Formula; Case; Theory; Remark; Result
reaction [Fe(H2O)6]³⁺ + H2PO2⁻ ⇌ [Fe(H2PO2)(H2O)5]²⁺ + H2O in aqueous solution; ligand, in any protonation state: hypophosphite; LC-ωPBE-D3(BJ)/SMD//B3LYP-D4 with no outer waters; "the same calculation in ωB97M-V/SMD missed its lab check; the method's mean absolute error on like measurements is 8.8 log units"; log10 of the binding constant at 25 °C 14.3
reaction [Sn(H2O)5]²⁺ + C6H5N3 ⇌ [Sn(C6H5N3)(H2O)3]²⁺ + 2 H2O in aqueous solution; ligand, in any protonation state: benzotriazole; PBE0-D3(BJ)/SMD//B3LYP-D4 with 12 explicit outer waters; "the same calculation in ωB97M-V/SMD missed its lab check; the method's mean absolute error on like measurements is 2.2 log units"; log10 of the binding constant at 25 °C -1.2
aqueous complexation reaction [Ni(H2O)6]2+ + N2H4 = [Ni(N2H4)(H2O)5]2+ + H2O; ligand, in any protonation state: hydrazine; r2SCAN-D4/SMD//B3LYP-D4 with no outer waters; "the same calculation in ωB97M-V/SMD missed its lab check; the method's mean absolute error on like measurements is 8.8 log units"; log10 of the binding constant at 25 °C 7.1
reaction [Mg(H2O)6]²⁺ + HO2⁻ ⇌ [Mg(HO2)(H2O)5]⁺ + H2O in aqueous solution; ligand, in any protonation state: peroxide; ωB97M-V/SMD//B3LYP-D4 with 12 explicit outer waters; "this method missed its lab check; the method's mean absolute error on like measurements is 1.8 log units"; "log10 of the binding constant at 25 °C 3.3; standard Gibbs energy of reaction at 25 °C -18.9 kJ/mol"
the aqueous equilibrium [Cu(H2O)6]²⁺ + NCS⁻ ⇌ [Cu(NCS)(H2O)5]⁺ + H2O; ligand, in any protonation state: thiocyanate; ωB97M-V/SMD//B3LYP-D4 with 12 explicit outer waters; "this method missed its lab check; the method's mean absolute error on like measurements is 1.8 log units"; "log10 of the binding constant at 25 °C 4.0; standard Gibbs energy of reaction at 25 °C -22.7 kJ/mol"
equilibrium [BF3(H2O)](aq) + F⁻(aq) ⇌ [BF4]⁻(aq) + H2O; -; ωB97M-V/SMD//B3LYP-D4 with 12 explicit outer waters plus a DLPNO-CCSD(T) correction found without them; "the same calculation in ωB97M-V/SMD missed its lab check; the method's mean absolute error on like measurements is 2.3 log units"; log10 of the binding constant at 25 °C 5.5
aqueous complexation reaction [Pd(H2O)4]2+ + NH2OH = [Pd(NH2OH)(H2O)3]2+ + H2O; ligand, in any protonation state: hydroxylamine; ωB97M-V/SMD//B3LYP-D4 with 12 explicit outer waters; "this method missed its lab check; the method's mean absolute error on like measurements is 1.8 log units; a structure keeps a stray imaginary mode"; "log10 of the binding constant at 25 °C 9.9; standard Gibbs energy of reaction at 25 °C -56.4 kJ/mol"
equilibrium [FeF2(H2O)4](aq) + F⁻(aq) ⇌ [FeF3(H2O)3]⁻(aq) + H2O; -; r2SCAN-D4/SMD//B3LYP-D4 with 12 explicit outer waters; "the same calculation in ωB97M-V/SMD missed its lab check; the method's mean absolute error on like measurements is 1.9 log units"; log10 of the binding constant at 25 °C -1.4
binding of Cl⁻ to [FeCl5(H2O)]²⁻ in water to give [FeCl6]³⁻ and H2O; -; r2SCAN-D4/SMD//B3LYP-D4 with 12 explicit outer waters; "the same calculation in ωB97M-V/SMD missed its lab check; the method's mean absolute error on like measurements is 1.9 log units"; log10 of the binding constant at 25 °C -6.5
aqueous complexation reaction [Pt(H2O)4]2+ + C3H4N2 = [Pt(C3H4N2)(H2O)3]2+ + H2O; ligand, in any protonation state: imidazole; ωB97M-V/SMD//B3LYP-D4 with 12 explicit outer waters; "this method missed its lab check; the method's mean absolute error on like measurements is 1.8 log units"; "log10 of the binding constant at 25 °C 11.2; standard Gibbs energy of reaction at 25 °C -64.2 kJ/mol"
the aqueous equilibrium [BiCl2(H2O)6]⁺ + Cl⁻ ⇌ [BiCl3(H2O)3] + 3 H2O; -; DLPNO-CCSD(T)/CBS//B3LYP-D4 plus ωB97M-V/SMD solvation with no outer waters; "the same calculation in ωB97M-V/SMD missed its lab check; the method's mean absolute error on like measurements is 9.5 log units"; log10 of the binding constant at 25 °C 13.6
reaction [Al(H3SiO4)(H2O)5]²⁺ + H3SiO4⁻ ⇌ [Al(H3SiO4)2(H2O)4]⁺ + H2O in aqueous solution; ligand, in any protonation state: silicate; r2SCAN-D4/SMD//B3LYP-D4 with no outer waters; "the same calculation in ωB97M-V/SMD missed its lab check; the method's mean absolute error on like measurements is 8.8 log units"; log10 of the binding constant at 25 °C 17.2
reaction [Co(H2O)6]²⁺ + CN⁻ ⇌ [Co(CN)(H2O)5]⁺ + H2O in aqueous solution; ligand, in any protonation state: cyanide; ωB97M-V/C-PCM//B3LYP-D4 with no outer waters; the same calculation in ωB97M-V/SMD missed its lab check; log10 of the binding constant at 25 °C 10.6
ligand substitution reaction [In(H2O)6]³⁺ + C3H4N2 → [In(C3H4N2)(H2O)5]³⁺ + H2O in water; ligand, in any protonation state: pyrazole; PBE0-D3(BJ)/SMD//B3LYP-D4 with no outer waters; "the same calculation in ωB97M-V/SMD missed its lab check; the method's mean absolute error on like measurements is 8.8 log units; a structure keeps a stray imaginary mode"; log10 of the binding constant at 25 °C 3.6
reaction [Ni(H2O)6]²⁺ + C4H13N3 ⇌ [Ni(C4H13N3)(H2O)3]²⁺ + 3 H2O in aqueous solution; ligand, in any protonation state: diethylenetriamine; r2SCAN-D4/SMD//B3LYP-D4 with 12 explicit outer waters; "the same calculation in ωB97M-V/SMD missed its lab check; the method's mean absolute error on like measurements is 1.9 log units"; log10 of the binding constant at 25 °C 14.6
the aqueous equilibrium [Ga(H2O)6]³⁺ + CN⁻ ⇌ [Ga(CN)(H2O)5]²⁺ + H2O; ligand, in any protonation state: cyanide; ωB97M-V/SMD//B3LYP-D4 with 12 explicit outer waters; "this method missed its lab check; the method's mean absolute error on like measurements is 1.8 log units"; "log10 of the binding constant at 25 °C 7.2; standard Gibbs energy of reaction at 25 °C -41.3 kJ/mol"
ligand substitution [Ni(H2O)6]²⁺ + C4H4O4²⁻ ⇄ [Ni(C4H4O4)(H2O)5]⁰ + H2O in aqueous medium; ligand, in any protonation state: succinate; ωB97M-V/SMD//B3LYP-D4 with no outer waters; "this method missed its lab check; the method's mean absolute error on like measurements is 8.1 log units"; "log10 of the binding constant at 25 °C 13.6; standard Gibbs energy of reaction at 25 °C -77.4 kJ/mol"
the aqueous equilibrium [Ca(H2O)9]²⁺ + NH2OH ⇌ [Ca(NH2OH)(H2O)7]²⁺ + 2 H2O; ligand, in any protonation state: hydroxylamine; LC-ωPBE-D3(BJ)/SMD//B3LYP-D4 with no outer waters; "the same calculation in ωB97M-V/SMD missed its lab check; the method's mean absolute error on like measurements is 8.8 log units"; log10 of the binding constant at 25 °C 2.1
reaction [Al(H2O)6]³⁺ + C2F3O2⁻ ⇌ [Al(C2F3O2)(H2O)5]²⁺ + H2O in aqueous solution; ligand, in any protonation state: trifluoroacetate; PBE0-D3(BJ)/SMD//B3LYP-D4 with 12 explicit outer waters; "the same calculation in ωB97M-V/SMD missed its lab check; the method's mean absolute error on like measurements is 2.2 log units"; log10 of the binding constant at 25 °C 3.4
reaction [Al(H2O)6]³⁺ + NO3⁻ ⇌ [Al(NO3)(H2O)5]²⁺ + H2O in aqueous solution; ligand, in any protonation state: nitrate; r2SCAN-D4/SMD//B3LYP-D4 with 12 explicit outer waters; "the same calculation in ωB97M-V/SMD missed its lab check; the method's mean absolute error on like measurements is 1.9 log units"; log10 of the binding constant at 25 °C -0.1
[Y(H2O)8]³⁺(aq) + C6H4O2²⁻(aq) ⇌ [Y(C6H4O2)(H2O)7]⁺(aq) + H2O; ligand, in any protonation state: catecholate; LC-ωPBE-D3(BJ)/SMD//B3LYP-D4 with no outer waters; "the same calculation in ωB97M-V/SMD missed its lab check; the method's mean absolute error on like measurements is 8.8 log units"; log10 of the binding constant at 25 °C 23.2
aqueous complexation of [Ru(H2O)6]³⁺ with the dianion C4H5NO4²⁻ yielding [Ru(C4H5NO4)(H2O)3]⁺ plus 3 H2O; ligand, in any protonation state: L-aspartate; PBE0-D3(BJ)/SMD//B3LYP-D4 with no outer waters; "the same calculation in ωB97M-V/SMD missed its lab check; the method's mean absolute error on like measurements is 8.8 log units"; log10 of the binding constant at 25 °C 45.0
complexation equilibrium Au(H2O)2⁺ + C6H5N3 = Au(C6H5N3)(H2O)⁺ + H2O in aqueous medium; ligand, in any protonation state: benzotriazole; PBE0-D3(BJ)/SMD//B3LYP-D4 with no outer waters; "the same calculation in ωB97M-V/SMD missed its lab check; the method's mean absolute error on like measurements is 8.8 log units"; log10 of the binding constant at 25 °C 11.1
aqueous complexation reaction [Ni(NH2OH)2(H2O)4]2+ + NH2OH = [Ni(NH2OH)3(H2O)3]2+ + H2O; ligand, in any protonation state: hydroxylamine; ωB97M-V/C-PCM//B3LYP-D4 with no outer waters; the same calculation in ωB97M-V/SMD missed its lab check; log10 of the binding constant at 25 °C 2.0